DFT results

LDA predicts that ordered Ga0.6In0.4Sb (R3m, rhombohedral) (remark: doubtful) has a density of states within about 0.2 eV of the Fermi level of 0.028 states/eV per atom.
PBE gives tantalum monophosphide (P-6m2, hexagonal) a density of states within about 0.2 eV of the Fermi level of 0.157 states/eV per atom.
r2SCAN gives 1H-CaAlSi a density of states within about 0.2 eV of the Fermi level of 0.320 states/eV per atom and a mean Fermi velocity of 6.867 10⁵ m/s.
LDA predicts that a (101)-oriented CoNiSi4 surface (P4/mmm, tetragonal) (12.4-Å-thick slab) has a density of states within about 0.2 eV of the Fermi level of 0.280 states/eV per atom.